Simulation summary

DFT-LDA gives planar-constrained hexagonal h-AlN with 8.33% of the cations replaced by Sc (epitaxially strained to the (0001) plane of the wurtzite phase at -2% biaxial strain, single Al44Sc4N48 SQS) (remark: not checked against measurements) a cell parameter a of 3.063 Å and a c-axis lattice constant of 4.463 Å. PBE0-D3(BJ)/SMD//B3LYP-D4 predicts that peracetic acid oxidation of the Si–H bond of the Si model cluster Si(SiH3)F2–H in aqueous solution (reactants plus 3 explicit H2O, etchant conc. 1 M, multistep oxidative route) (remark: this method missed its lab check; the change with temperature is unreliable) has a log10 of the reaction rate per bond in 1/s from the Eyring equation at 80 °C with 1 M etchant of 2.9. rev-vdW-DF2 predicts that the reaction N2H4* + CH3O* → CH3OH* + NH2NH* on N-terminated ε-TaN(10-11) (remark: this method missed its lab check) has a barrier height from the separately adsorbed reactants of 1.12 eV. r²SCAN+rVV10 gives the tetragonal (P42/nmc) phase of ZrO2 doped with Sr on 3.12% of cation sites, with 1.56% of the O sites vacant for charge compensation (on a (111) polar-phase template at +2% epitaxial strain, in its own energetically favored orientation, one Zr31SrO63 quasirandom configuration) (remark: the tetragonal cell is distorted, and is tetragonal only on average) a Sr effective coordination number of 6.9, an average bond length of Sr of 2.482 Å, a Zr effective coordination number of 6.6, an average bond length of Zr of 2.152 Å, an O effective coordination number of 3.3 and an average bond length of O of 2.156 Å. DD-PBE0 on HSE06 geometries predicts that Fe_Hf in HfZrO4 (Pc, monoclinic) (polar orthorhombic phase, Hf and Zr in alternate (001) planes, charge 0, spin 3, about C1 symmetry, nucleus: Zr with 7 O at 2.02 to 2.29 Å, 3.69 Å from the atom with the most spin) (remark: hardly checked against measurements for such a metal; a lower, rearranged state exists; the isotropic part lacks core polarization) has a b(⁹¹Zr) (axial hf coupling, A∥ = a + 2b) of -0.28 MHz. r2SCAN meta-GGA predicts that C_i in GeSi3 (P-4m2, tetragonal) (chemically ordered alloy) (remark: may be far off, from a poor partition) has a carbon Bader net charge at a total defect charge of +1 of -2.43 e, a carbon Bader net charge at a total defect charge of 0 of -2.73 e and a carbon Bader net charge at a total defect charge of -1 of -2.73 e. r²SCAN+rVV10 predicts that layered hexagonal (held flat) Ga0.75Sc0.25N with Y on 4.17% of the cation sites (stress-free, one quasi-random Ga34Sc12Y2N48 cell) has a volume per cation site of 23.56 Å^3 and a c/a ratio of 1.332. r2SCAN meta-GGA predicts that Pd_i in 3C-SiC has a dNN(Pd–C) at q = +2 of 1.88 Å, a dNN(Pd–C) at q = +1 of 1.98 Å and a dNN(Pd–C) at q = 0 of 2.08 Å.